Simulation summary

Compound; Case; Functional; Remark; Zinc 2p3/2 core-electron binding energy shift (ΔCEBE) from the same level in the substrate [eV]; Zn 2p3/2 initial-state shift vs. the substrate line [eV]; Zn 2p3/2 core-level shift from the substrate line (final-state part only) [eV]
fluorinated wurtzite ZnO(10-10), with 11.9 F per nm²; "surface Zn atom (bonded to 2 F and O, and to Cl of the adsorbate; 1.4 Å below the adsorbate-free surface's top heavy atom) beside reacted HfCl4 (split into Cl3Hf (on F, O and Zn) and Cl (on Zn)), surface concentration Γ = 0.75 nm⁻²"; r2SCAN ΔSCF on r2SCAN+rVV10 geometries; "its lab check passed, but had no case like this; the surface is metastable, as it has a lower form; other products may be lower"; 1.23; 0.66; 0.57
bare a-InGaZnO4 surface; "surface Zn atom (bonded to 3 O, and to F of the adsorbate; 1.6 Å below the adsorbate-free surface's top heavy atom) beside intact adsorbed WF6, surface concentration Γ = 0.86 nm⁻²"; r2SCAN ΔSCF on r2SCAN+rVV10 geometries; "its lab check passed, but had no case like this; one small patch, and a learned potential made the glass; partly dissociated, with a bond stretched by over 18%; a bond of the surface opens"; 0.47; 0.05; 0.42